DFT results

* IrNbTaTi (#216): r2SCAN+SOC formation energy -0.54 eV per atom